{"compound": "HoIrSn", "space_group": "P-62m", "system": "119Sn Mössbauer spectrum", "method": "r²SCAN", "Sn isomer shift relative to CaSnO₃ or SnO₂ [mm/s]": 1.61, "Mössbauer quadrupole splitting of tin [mm/s]": 0.36, "main component Vzz of the EFG tensor at Sn [×10²¹ V/m²]": -3.87, "(Vxx − Vyy)/Vzz at the Sn site": 0.92}
{"compound": "LiSc₂SnO", "space_group": "P4/mmm", "system": "Sn-119 Mossbauer data", "method": "r²SCAN", "Sn isomer shift relative to CaSnO₃ or SnO₂ [mm/s]": 1.66, "Mössbauer quadrupole splitting of tin [mm/s]": 0.10, "main component Vzz of the EFG tensor at Sn [×10²¹ V/m²]": -1.25, "(Vxx − Vyy)/Vzz at the Sn site": 0.00}
{"compound": "Ag₄SnSb", "space_group": "P4mm", "system": "Sn-119 Mossbauer data", "method": "r²SCAN", "Sn isomer shift relative to CaSnO₃ or SnO₂ [mm/s]": 2.38, "Mössbauer quadrupole splitting of tin [mm/s]": 0.64, "main component Vzz of the EFG tensor at Sn [×10²¹ V/m²]": -7.75, "(Vxx − Vyy)/Vzz at the Sn site": 0.01}
{"compound": "SnNbF₆", "space_group": "C2/m", "system": "Sn-119 Mossbauer data", "method": "r²SCAN", "Sn isomer shift relative to CaSnO₃ or SnO₂ [mm/s]": 4.67, "Mössbauer quadrupole splitting of tin [mm/s]": 0.16, "main component Vzz of the EFG tensor at Sn [×10²¹ V/m²]": -1.90, "(Vxx − Vyy)/Vzz at the Sn site": 0.15}
{"compound": "Na₂MgSn₂Se₆", "space_group": "C2/m", "system": "Sn-119 Mossbauer data", "method": "r²SCAN+rVV10", "Sn isomer shift relative to CaSnO₃ or SnO₂ [mm/s]": 1.32, "Mössbauer quadrupole splitting of tin [mm/s]": -0.29, "main component Vzz of the EFG tensor at Sn [×10²¹ V/m²]": 3.45, "(Vxx − Vyy)/Vzz at the Sn site": 0.08}
{"compound": "TiCuSn4", "space_group": "P4/mcc", "system": "119Sn Mössbauer spectrum", "method": "r²SCAN", "Sn isomer shift relative to CaSnO₃ or SnO₂ [mm/s]": 2.36, "Mössbauer quadrupole splitting of tin [mm/s]": 1.49, "main component Vzz of the EFG tensor at Sn [×10²¹ V/m²]": -17.7, "(Vxx − Vyy)/Vzz at the Sn site": 0.28}
{"compound": "MgIn₁₂Sn₆", "space_group": "R3̄", "system": "Sn-119 Mossbauer data", "method": "r²SCAN", "Sn isomer shift relative to CaSnO₃ or SnO₂ [mm/s]": 2.66, "Mössbauer quadrupole splitting of tin [mm/s]": -0.71, "main component Vzz of the EFG tensor at Sn [×10²¹ V/m²]": 8.00, "(Vxx − Vyy)/Vzz at the Sn site": 0.63}
{"compound": "HfSnF6", "space_group": "P2/c", "system": "119Sn Mössbauer spectrum", "method": "r²SCAN+rVV10", "Sn isomer shift relative to CaSnO₃ or SnO₂ [mm/s]": 4.19, "Mössbauer quadrupole splitting of tin [mm/s]": 0.97, "main component Vzz of the EFG tensor at Sn [×10²¹ V/m²]": -11.5, "(Vxx − Vyy)/Vzz at the Sn site": 0.26}
{"compound": "Sn(CH₃)₂(SCN)₂", "space_group": "Pmmn", "system": "Sn-119 Mossbauer data", "method": "r²SCAN+rVV10", "Sn isomer shift relative to CaSnO₃ or SnO₂ [mm/s]": 1.40, "Mössbauer quadrupole splitting of tin [mm/s]": 4.18, "main component Vzz of the EFG tensor at Sn [×10²¹ V/m²]": -49.4, "(Vxx − Vyy)/Vzz at the Sn site": 0.36}
{"compound": "Rb₂PbSnBr₆", "space_group": "P2₁/c", "system": "Sn-119 Mossbauer data", "method": "r²SCAN+rVV10", "Sn isomer shift relative to CaSnO₃ or SnO₂ [mm/s]": 4.16, "Mössbauer quadrupole splitting of tin [mm/s]": -0.11, "main component Vzz of the EFG tensor at Sn [×10²¹ V/m²]": 1.28, "(Vxx − Vyy)/Vzz at the Sn site": 0.33}
{"compound": "Mg8Pd2Sn", "space_group": "C2/m", "system": "119Sn Mössbauer spectrum", "method": "r²SCAN", "Sn isomer shift relative to CaSnO₃ or SnO₂ [mm/s]": 2.10, "Mössbauer quadrupole splitting of tin [mm/s]": -0.62, "main component Vzz of the EFG tensor at Sn [×10²¹ V/m²]": 7.49, "(Vxx − Vyy)/Vzz at the Sn site": 0.05}
{"compound": "Sn₂VF₈", "space_group": "C2/m", "system": "Sn-119 Mossbauer data", "method": "r²SCAN+rVV10", "Sn isomer shift relative to CaSnO₃ or SnO₂ [mm/s]": 4.03, "Mössbauer quadrupole splitting of tin [mm/s]": 1.26, "main component Vzz of the EFG tensor at Sn [×10²¹ V/m²]": -14.8, "(Vxx − Vyy)/Vzz at the Sn site": 0.39}
{"compound": "SrLaPd₄Sn₂", "space_group": "P6̄m2", "system": "Sn-119 Mossbauer data", "method": "r²SCAN", "Sn isomer shift relative to CaSnO₃ or SnO₂ [mm/s]": 1.63, "Mössbauer quadrupole splitting of tin [mm/s]": -1.14, "main component Vzz of the EFG tensor at Sn [×10²¹ V/m²]": 13.8, "(Vxx − Vyy)/Vzz at the Sn site": 0.00}
{"compound": "SrPd2Sn2", "space_group": "C2/m", "system": "119Sn Mössbauer spectrum", "method": "r²SCAN", "Sn isomer shift relative to CaSnO₃ or SnO₂ [mm/s]": 1.93, "Mössbauer quadrupole splitting of tin [mm/s]": -1.24, "main component Vzz of the EFG tensor at Sn [×10²¹ V/m²]": 15.0, "(Vxx − Vyy)/Vzz at the Sn site": 0.03}
{"compound": "RbTlSnTe₂", "space_group": "C2/m", "system": "Sn-119 Mossbauer data", "method": "r²SCAN+rVV10", "Sn isomer shift relative to CaSnO₃ or SnO₂ [mm/s]": 2.96, "Mössbauer quadrupole splitting of tin [mm/s]": 1.54, "main component Vzz of the EFG tensor at Sn [×10²¹ V/m²]": -18.5, "(Vxx − Vyy)/Vzz at the Sn site": 0.15}
{"compound": "Zr3Zn4Sn2", "space_group": "C2/m", "system": "119Sn Mössbauer spectrum", "method": "r²SCAN", "Sn isomer shift relative to CaSnO₃ or SnO₂ [mm/s]": 1.60, "Mössbauer quadrupole splitting of tin [mm/s]": -0.29, "main component Vzz of the EFG tensor at Sn [×10²¹ V/m²]": 3.32, "(Vxx − Vyy)/Vzz at the Sn site": 0.49}
{"compound": "Co₂FeSnO₆", "space_group": "R3", "system": "Sn-119 Mossbauer data", "method": "r²SCAN", "Sn isomer shift relative to CaSnO₃ or SnO₂ [mm/s]": 0.34, "Mössbauer quadrupole splitting of tin [mm/s]": -0.36, "main component Vzz of the EFG tensor at Sn [×10²¹ V/m²]": 4.39, "(Vxx − Vyy)/Vzz at the Sn site": 0.00}
{"compound": "NbSnSb", "space_group": "Fmmm", "system": "Sn-119 Mossbauer data", "method": "r²SCAN", "Sn isomer shift relative to CaSnO₃ or SnO₂ [mm/s]": 2.06, "Mössbauer quadrupole splitting of tin [mm/s]": 1.57, "main component Vzz of the EFG tensor at Sn [×10²¹ V/m²]": -17.4, "(Vxx − Vyy)/Vzz at the Sn site": 0.75}
{"compound": "SrRhInSn", "space_group": "R3m", "system": "119Sn Mössbauer spectrum", "method": "r²SCAN", "Sn isomer shift relative to CaSnO₃ or SnO₂ [mm/s]": 1.88, "Mössbauer quadrupole splitting of tin [mm/s]": -0.58, "main component Vzz of the EFG tensor at Sn [×10²¹ V/m²]": 6.94, "(Vxx − Vyy)/Vzz at the Sn site": 0.00}
{"compound": "Ba2Zn2Ga2Cr7Sn2O22", "space_group": "P-3m1", "system": "119Sn Mössbauer spectrum", "method": "r²SCAN", "Sn isomer shift relative to CaSnO₃ or SnO₂ [mm/s]": 0.12, "Mössbauer quadrupole splitting of tin [mm/s]": -0.14, "main component Vzz of the EFG tensor at Sn [×10²¹ V/m²]": 1.69, "(Vxx − Vyy)/Vzz at the Sn site": 0.00}
{"compound": "RhSnBi", "space_group": "F4̄3m", "system": "Sn-119 Mossbauer data", "method": "r²SCAN", "Sn isomer shift relative to CaSnO₃ or SnO₂ [mm/s]": 2.13, "Mössbauer quadrupole splitting of tin [mm/s]": 0.00}
{"compound": "Y5Sn2Bi2", "space_group": "Cmce", "system": "119Sn Mössbauer spectrum", "method": "r²SCAN+rVV10", "Sn isomer shift relative to CaSnO₃ or SnO₂ [mm/s]": 1.78, "Mössbauer quadrupole splitting of tin [mm/s]": -0.81, "main component Vzz of the EFG tensor at Sn [×10²¹ V/m²]": 9.71, "(Vxx − Vyy)/Vzz at the Sn site": 0.06}
{"compound": "C₈H₂₄FeN₂Se₁₀Sn₄", "space_group": "I4̄", "system": "Sn-119 Mossbauer data", "method": "r²SCAN+rVV10", "Sn isomer shift relative to CaSnO₃ or SnO₂ [mm/s]": 1.62, "Mössbauer quadrupole splitting of tin [mm/s]": 0.58, "main component Vzz of the EFG tensor at Sn [×10²¹ V/m²]": -6.96, "(Vxx − Vyy)/Vzz at the Sn site": 0.29}
{"compound": "Mg₁₄CrSn", "space_group": "Amm2", "system": "Sn-119 Mossbauer data", "method": "r²SCAN", "Sn isomer shift relative to CaSnO₃ or SnO₂ [mm/s]": 2.18, "Mössbauer quadrupole splitting of tin [mm/s]": -0.32, "main component Vzz of the EFG tensor at Sn [×10²¹ V/m²]": 3.78, "(Vxx − Vyy)/Vzz at the Sn site": 0.29}